DFT results

We ran r2SCAN+D3(BJ) on La2InGaO6 in R-3 and found that its formation energy is -2.90 eV/atom.
When TiTa2Al4 in I4/mmm is calculated with AM05 (remark: doubtful: the average over energy may be far from the value at the Fermi level itself, and can even change the other way), the density of states within about 0.2 eV of the Fermi level is 0.394 states/eV per atom.
When GeZr2S3Se3 in P3m1 (under biaxial strain of -1.5% in the (10-10) plane) is calculated with r2SCAN+rVV10, the energy relative to the unstrained cell is 2.870 meV/atom and the mean in-plane stress, positive in tension is -1.374 GPa.
We ran PET-OMAD-S (machine-learned potential) on Ba4Zn2SbAsBi2 in Cm (remark: without LO-TO splitting) and found that its highest zone-center phonon is 211 cm-1.